Calculated properties

DFT-PBE run on ScAlN2 [P4/mmm], -1% biaxial strain in the (110) plane (remark: doubtful) finished: ε(0) = 95